Q: What does PBEsol ΔSCF on r2SCAN+rVV10 geometries give for a C atom (bonded to 3 H and Ga, and to Ta of the surface; one of 2 alike) of intact adsorbed GaMe3 on bare cubic TaN(100), distorted (coverage 0.65 per nm²) (remark: its lab check passed, but had no case like this; the thin slab distorts; the surface is metastable, as it has a lower form; the slab is probably too thin, so it may be 0.4 eV off)?
A: The core-level C 1s binding energy (from the Fermi level, calibrated to one measured line) is 284.75 eV.

Task: estimate the PBEsol ΔSCF on r2SCAN+rVV10 geometries result for a W atom (in Cl5W; bonded to 5 Cl, and to O of the surface) of reacted WCl6 (split into Cl5W (on Hf and O) and Cl (on Hf)) on HfO₂ (amorphous, 6.7 surface OH per nm²) (adsorbate coverage of 0.84 per nm²) (remark: its lab check passed, but had no case like this; one small patch, and a learned potential made the glass; its calibration, in a metal, may not carry over; other products may be lower; less sure, as electrons probably drifted into a level that the hole pulls down; functionals disagree widely; less sure for a transition metal in a compound).
Answer: core-level W 4f7/2 binding energy (from the vacuum level of the adsorbate-free surface, calibrated to one measured line) 40.18 eV

Q: What does DFT-HSE06 give for N replacing O near the interface of an amorphous HfO₂ layer on amorphous In₃GaZn₂O₈ (0.5 Å deep in the a-HfO₂ layer measured from interface 1, bonded to 2 Hf, 1 In and 1 Zn) (remark: one site in one model; includes a wider rearrangement of the stack; this method missed its lab check)?
A: The effective correlation energy U (charge 0) is -0.98 eV.

Task: estimate the RPBE//rev-vdW-DF2 result for the reaction Hf(MeCp)(NH)* → Hf(MeCp)N* + H* on Hf/N-terminated HfN(100) (remark: this method puts whole depositions too far uphill).
Answer: reaction energy (each species adsorbed separately) 0.49 eV

Q: What does PBE0-D3(BJ)/SMD//B3LYP-D4 with 12 explicit outer waters give for CH₂N₅⁻ binding to [Sn(CH₃N₅)(OH)(H₂O)₂]⁺ in water to give [Sn(CH₂N₅)(CH₃N₅)(OH)] with release of 2 H₂O (ligand, in any protonation state: 5-aminotetrazolate) (remark: the same calculation in ωB97M-V/SMD missed its lab check; the method's mean absolute error on like measurements is 3.3 log units)?
A: The log10 of the binding constant at 25 °C is 6.2.

Q: What does r2SCAN+rVV10 give for a 5-atom Ta cluster on bare rutile TiO2(110) (lowest flat-lying form) (remark: depends on the slab's thickness)?
A: The shortest Ta-Ta distance within the cluster is 2.55 Å, the shortest distance to a surface O atom is 1.98 Å, the net Bader charge on the cluster is 4.50 e, the net Hirshfeld spin moment on the cluster is 1.9 μB and the adhesion energy against the free cluster frozen in this shape (positive if bound) is 17.75 eV.

Task: estimate the LC-ωPBE-D3(BJ)/SMD//B3LYP-D4 result for the wet-etch step in which HF in water breaks the In-As bond of the InAs cluster model InCl₂(H₂O)-AsH₂ (3 additional explicit waters, etchant concentration 1 mol L⁻¹, via initial coordination of the entering ligand to the metal, not the lowest route located) (remark: this method missed its lab check; the vibrations don't confirm a saddle; the metal has fewer neighbors than in many solids, so may react far more easily than its film; the metal may hold too few waters; ωB97M-V's barriers on metals are below measured ones).
Answer: Gibbs energy barrier at 25 °C (largest rise from the reactants or any minimum reached first) 61.2 kJ/mol

Q: What does DD-RSH-CAM give for a Ni interstitial defect in rhombohedral LAO (remark: a lower state may be missing; the carriers may be the host's own; a charge may not be stable; a further charge may be stable; this method missed its lab check)?
A: The highest stable charge is 4 e.

Q: What does LAK on r2SCAN geometries give for an O atom (bonded to 3 Ga; 2.57 Å from the defect) at two interstitial H from a split H2 (charge 0; as one H on metal and a hydroxyl; the metals nearest to either H are Ga at 1.6 Å, Ga at 2.4 Å, Ga at 2.5 Å, Zn at 2.8 Å and Ga at 3.0 Å) in Ga-Zn-O in the amorphous phase (Ga:Zn at. ratio 5:1) (remark: such values missed their lab check; a learned potential made the glass)?
A: The quadrupole coupling C_Q of ¹⁷O is 3.90 MHz.

Task: estimate the optB88-vdW on rev-vdW-DF2 geometries result for an ordered monolayer of the amine C8H19N (R-NH2 → RNH2*, R = octyl) on (111) face of bare platinum (remark: this kind of calculation missed its lab check).
Answer: packing density with the lowest energy per molecule (out of 3.75, 4.28 and 5) 3.75 molecules/nm²

Task: estimate the DFT-HSE06 result for Gd on Al's site in zinc-blende AlP (F-43m) (with the pure elements as reservoirs) (remark: not converged with the cell's size; the guest's 4f shell is frozen; not checked against measurements).
Answer: formation energy with Fermi level at valence band top (charge +2) -0.07 eV

Q: What does B3LYP-D4/C-PCM with no outer waters give for the neutral complex [Fe(NO₃)₂(H₂O)₃] in water (pentagonal bipyramidal, quintet, ligand bound by 4 O; ligand, in any protonation state: nitrate)?
A: The highest harmonic wavenumber is 3831 cm-1.

Q: What does DFT-r2SCAN give for H at the Te position in ZnTe (zinc telluride) (q = +1, off-site relaxation to a geometry resembling H_i + neighboring vacancy)?
A: The on-site force constant of H (softest direction) is 1.4 eV/Å², the on-site force constant of H (intermediate direction) is 2.0 eV/Å² and the on-site force constant of H (stiffest direction) is 4.5 eV/Å².

Q: What does LAK on r2SCAN geometries give for an O atom (bonded to 2 In and 2 Zn at 2.05 to 2.16 Å) in a-In–Ga–Zn–O with cation ratio In:Ga:Zn = 2:1:3 (defect-free, melt-quenched sample 4) (remark: such values missed their lab check; a learned potential made the glass)?
A: The quadrupole coupling C_Q of ¹⁷O is 1.23 MHz.

Task: estimate the r2SCAN+rVV10 result for the band of the symmetric C-H stretch of CH2 bonded to C and Si (one mode per cell) at the reacting site after the step O-H* + Si(nPr)Cl3 → O-Si(nPr)Cl2* + HCl on hydroxylated α-Al₂O₃(0001) slab bearing 15.3 bridging OH per square nanometer of surface (lateral cell size 1.4 nm²) (remark: such values missed their lab check in r2SCAN+rVV10; the product may have lower forms).
Answer: harmonic wavenumber 3012 cm-1, anharmonic wavenumber (Morse estimate) 2883 cm-1 and harmonic wavenumber with D in place of H 2191 cm-1

Q: What does PW6B95-D3(BJ)//ωB97X-D3(BJ) give for the gas-phase insertion Si(CH3)3(N(CH3)2) + GeH2 → CH3GeH2Si(CH3)2N(CH3)CH3 (remark: the same calculation in ωB97M-V missed its lab check on activation energies)?
A: The activation enthalpy at 298 K (from separated reactants, singlet path) is 39.8 kJ/mol.